Calculated properties

With HSE06 on r²SCAN geometries, we obtain for GaN (P63mc) with Si on 6.25% of the N sites (2.7×10²¹ cm⁻³) (periodic array of neutral dopants, at the undoped r2SCAN lattice, no spin-orbit coupling) (remark: not checked against measurements; the valence band edge is ill-defined) a theoretical mean energy of the second-lowest majority-spin impurity band in the gap (above the valence band edge) of 0.82 eV, a theoretical bottom of the second-lowest majority-spin impurity band in the gap (above the valence band edge) of 0.54 eV, a theoretical top of the second-lowest majority-spin impurity band in the gap (above the valence band edge) of 1.88 eV, a filling of the second-lowest majority-spin impurity band in the gap of 94 %, a share on Si of the second-lowest majority-spin impurity band in the gap of 25 % and a share on Si's neighbors of the second-lowest majority-spin impurity band in the gap of 29 %.
With DFT (r2SCAN), we obtain for 4H-SiC (P63mc) with a substitutional Al concentration of 3.0×10²¹/cm³ (6.25% of C lattice sites) (periodically repeated neutral dopants, h site coordinated by 4 Si, r2SCAN lattice constants of the pristine host, site symmetry 3m, no SOC) (remark: not checked against measurements; another form is close in energy, and other methods may prefer it) a theoretical mean energy of the second-lowest majority-spin impurity band in the gap (above the valence band edge) of 1.42 eV, a theoretical bottom of the second-lowest majority-spin impurity band in the gap (above the valence band edge) of 0.98 eV, a theoretical top of the second-lowest majority-spin impurity band in the gap (above the valence band edge) of 2.66 eV, a filling of the second-lowest majority-spin impurity band in the gap of 97 %, a share on Al of the second-lowest majority-spin impurity band in the gap of 22 % and a share on Al's neighbors of the second-lowest majority-spin impurity band in the gap of 33 %.
With LAK on r²SCAN geometries, we obtain for 4H-SiC (P63mc) with In on 6.25% of the C sites (3.0×10²¹ cm⁻³) (periodic array of neutral dopants, site beside 4 Si (hexagonal), at the undoped r2SCAN lattice, site symmetry 3m, no spin-orbit coupling) (remark: not checked against measurements; another form is close in energy, and other methods may prefer it) a theoretical mean energy of the second-lowest majority-spin impurity band in the gap (above the valence band edge) of 1.80 eV, a theoretical bottom of the second-lowest majority-spin impurity band in the gap (above the valence band edge) of 1.39 eV, a theoretical top of the second-lowest majority-spin impurity band in the gap (above the valence band edge) of 2.10 eV, a filling of the second-lowest majority-spin impurity band in the gap of 100 %, a share on In of the second-lowest majority-spin impurity band in the gap of 32 % and a share on In's neighbors of the second-lowest majority-spin impurity band in the gap of 25 %.
Calculations on heavily doped β-Ga2O3 (C2/m) in which Mo occupies 2.5% of the Ga positions (N_Mo = 9.5×10²⁰ cm⁻³) (periodic neutral impurity centers, 6 O in the first coordination shell, pristine r2SCAN lattice vectors, non-SOC calculation) with LAK on r²SCAN geometries (remark: not checked against measurements) yield a theoretical mean energy of the second-lowest majority-spin impurity band in the gap (above the valence band edge) of 2.57 eV, a theoretical bottom of the second-lowest majority-spin impurity band in the gap (above the valence band edge) of 2.53 eV, a theoretical top of the second-lowest majority-spin impurity band in the gap (above the valence band edge) of 2.61 eV, a filling of the second-lowest majority-spin impurity band in the gap of 100 %, a share on Mo of the second-lowest majority-spin impurity band in the gap of 79 % and a share on Mo's neighbors of the second-lowest majority-spin impurity band in the gap of 14 %.
With TASK on r²SCAN geometries, we obtain for β-Ga2O3 (C2/m) with Mo on 1.67% of the Ga sites (6.3×10²⁰ cm⁻³) (periodic array of neutral dopants, site beside 6 O, at the undoped r2SCAN lattice, no spin-orbit coupling) (remark: not checked against measurements) a theoretical mean energy of the second-lowest majority-spin impurity band in the gap (above the valence band edge) of 2.84 eV, a theoretical bottom of the second-lowest majority-spin impurity band in the gap (above the valence band edge) of 2.83 eV, a theoretical top of the second-lowest majority-spin impurity band in the gap (above the valence band edge) of 2.85 eV, a filling of the second-lowest majority-spin impurity band in the gap of 100 %, a share on Mo of the second-lowest majority-spin impurity band in the gap of 79 % and a share on Mo's neighbors of the second-lowest majority-spin impurity band in the gap of 15 %.
Calculations on Ge-doped GaN (P63mc, 2.78% of N sites substituted, 1.2×10²¹ cm⁻³) (periodically doped with neutral impurities, r2SCAN cell parameters from before doping, excluding SOC) with HSE06 on r²SCAN geometries (remark: not checked against measurements) yield a theoretical mean energy of the second-lowest majority-spin impurity band in the gap (above the valence band edge) of 1.10 eV, a theoretical bottom of the second-lowest majority-spin impurity band in the gap (above the valence band edge) of 0.94 eV, a theoretical top of the second-lowest majority-spin impurity band in the gap (above the valence band edge) of 1.31 eV, a filling of the second-lowest majority-spin impurity band in the gap of 100 %, a share on Ge of the second-lowest majority-spin impurity band in the gap of 30 % and a share on Ge's neighbors of the second-lowest majority-spin impurity band in the gap of 24 %.
With TASK on r²SCAN geometries, we obtain for 4H-SiC (P63mc) with In on 2.78% of the C sites (1.3×10²¹ cm⁻³) (periodic array of neutral dopants, site beside 4 Si (hexagonal), at the undoped r2SCAN lattice, site symmetry 3m, no spin-orbit coupling) (remark: not checked against measurements; another form is close in energy, and other methods may prefer it) a theoretical mean energy of the second-lowest majority-spin impurity band in the gap (above the valence band edge) of 1.51 eV, a theoretical bottom of the second-lowest majority-spin impurity band in the gap (above the valence band edge) of 1.31 eV, a theoretical top of the second-lowest majority-spin impurity band in the gap (above the valence band edge) of 2.22 eV, a filling of the second-lowest majority-spin impurity band in the gap of 97 %, a share on In of the second-lowest majority-spin impurity band in the gap of 32 % and a share on In's neighbors of the second-lowest majority-spin impurity band in the gap of 25 %.
With TASK on r²SCAN geometries, we obtain for 4H-SiC (P63mc) with a substitutional Sb concentration of 3.0×10²¹/cm³ (6.25% of C lattice sites) (periodically repeated neutral dopants, h site coordinated by 4 Si, r2SCAN lattice constants of the pristine host, site symmetry 3m, no SOC) (remark: not checked against measurements; another form is close in energy, and other methods may prefer it; the valence band edge is ill-defined) a theoretical mean energy of the second-lowest majority-spin impurity band in the gap (above the valence band edge) of 1.00 eV, a theoretical bottom of the second-lowest majority-spin impurity band in the gap (above the valence band edge) of -0.010 eV, a theoretical top of the second-lowest majority-spin impurity band in the gap (above the valence band edge) of 1.89 eV, a filling of the second-lowest majority-spin impurity band in the gap of 100 %, a share on Sb of the second-lowest majority-spin impurity band in the gap of 43 % and a share on Sb's neighbors of the second-lowest majority-spin impurity band in the gap of 20 %.